DFT results

With rVV10, we obtain for BaThBr6 (Pmma) (remark: doubtful: this method may have relaxed the cell to another structure than the given one) a unit-cell edge length a of 9.508 Å, a unit-cell edge length b of 4.592 Å and a length of lattice vector c of 11.61 Å. Calculations on Nb2WCN2 (P3m1) with PBE yield a unit-cell edge length a of 2.949 Å and a length of lattice vector c of 8.637 Å. With PBE, we obtain for Zn at the Ge position in TiGeSi (F222) (1 in 12) a unit-cell edge length a of 4.934 Å, a unit-cell edge length b of 8.461 Å, a length of lattice vector c of 8.720 Å, a mean dopant-site bond length (CN = 10) of 2.730 Å and a volume change per atom of 0.147 %. Calculations on BaPbNb2O6 (Fm-3m) with PBEsol yield a unit-cell edge length a of 8.109 Å. With r²SCAN, we obtain for ordered Mg0.25Zn0.75O (P3m1) a unit-cell edge length a of 3.252 Å and a length of lattice vector c of 10.36 Å. Calculations on In2NP (P3m1) with PBE yield a unit-cell edge length a of 3.879 Å, a length of lattice vector c of 6.441 Å, a crystal density of 5.432 g cm⁻³, an average nearest-neighbor distance of 2.296 Å and a mean nearest-neighbour distance of In of 2.254 Å. With r2SCAN+D3(BJ), we obtain for ordered W0.25Mo0.75Se2 (P-6m2) a unit-cell edge length a of 3.302 Å and a length of lattice vector c of 26.07 Å. With PBE, we obtain for Pb at the Bi position (site 1 of 2) in ScBi2FeO6 (R3) (1 in 6) a unit-cell edge length a of 5.683 Å, a length of lattice vector c of 14.14 Å, a mean dopant-site bond length (CN = 6) of 2.567 Å and a volume change per atom of -2.858 %. Calculations on In2GaAlO6 (P-6m2) with PBEsol yield a unit-cell edge length a of 3.290 Å and a length of lattice vector c of 11.96 Å. Calculations on Pb at the In position in corundum-type indium sesquioxide (R-3c) (1 in 12) with PBE yield a unit-cell edge length a of 5.619 Å, a length of lattice vector c of 14.85 Å, a mean dopant-site bond length (CN = 6) of 2.336 Å and a volume change per atom of 1.961 %. With PBEsol, we obtain for HfSn2SiO8 (Cmmm) a unit-cell edge length a of 6.530 Å, a unit-cell edge length b of 6.587 Å and a length of lattice vector c of 6.178 Å. Calculations on HfZr2CN2 (Immm) with PBE yield a unit-cell edge length a of 3.262 Å, a unit-cell edge length b of 4.611 Å, a length of lattice vector c of 9.811 Å, a crystal density of 9.024 g cm⁻³, an average nearest-neighbor distance of 2.283 Å and a shortest nearest-neighbor distance of 2.273 Å. Calculations on B at the C position (next to 3 C and 1 Si) in SiC7 (P-43m) (1 in 28) with PBE yield a unit-cell edge length a of 3.820 Å, a mean dopant-site bond length (CN = 4) of 1.710 Å and a volume change per atom of 0.777 %. With PBE, we obtain for Ga at the Si position in C54 titanium disilicide (Fddd) (4.17% Ga) a unit-cell edge length a of 4.816 Å, a unit-cell edge length b of 8.277 Å, a length of lattice vector c of 8.589 Å, a mean dopant-site bond length (CN = 10) of 2.707 Å and a volume change per atom of 0.689 %. With PBE+D3(BJ), we obtain for P at the S position (next to 3 Bi) in BiSb3S2Te4 (Cm) (1 in 6) a unit-cell edge length a of 7.145 Å, a unit-cell edge length b of 4.183 Å, a length of lattice vector c of 19.36 Å, a mean dopant-site bond length (CN = 3) of 2.779 Å and a volume change per atom of -1.221 %. Calculations on ZrPtGe (F-43m) with PBEsol yield a unit-cell edge length a of 6.133 Å.